Computed values

Compound & Symmetry & Case & Theory & E_vac − E_CBM [eV] \\
\hline
Cu2MgSiSeS3 (001) surface & Cm, monoclinic & terminated by a half layer of Cu over 2 S, from the bulk band edges & DFT-HSE06 & 2.86 \\
Cu2InAlSe3S (100) surface & P1, triclinic & terminated by Cu over Se, from the bulk band edges & DFT-HSE06 & 4.31 \\
ordered InSb0.5P0.5 (001) surface & I-42d, tetragonal & terminated by a half layer of In over SbP, from the bulk band edges & DFT-HSE06 & 4.01 \\
LaY7O12 (011) surface & I212121, orthorhombic & terminated by O over LaO, from the bulk band edges & DFT-r2SCAN & 0.52 \\